Calculated properties

formula & system & functional & remark & vertical separation between the closest atomic planes of neighboring layers [Å] & dipole potential step (upper vacuum relative to lower vacuum) [mV] & frequency of the shearing vibration between rigid layers [cm⁻¹] & rigid-layer compressional mode frequency [cm⁻¹] & avg. ESP at upper-layer atoms minus avg. ESP at lower-layer atoms [mV] \\
\hline
180°-rotated PbCl$_{2}$ homobilayer of CdI$_{2}$ type in the AbC AcB stacking & stacking written from the bottom layer up, anion sites capitalized & rev-vdW-DF2 & not checked against measurements & 2.686 & -80.7 & 17.7 & 25.2 & -81.4 \\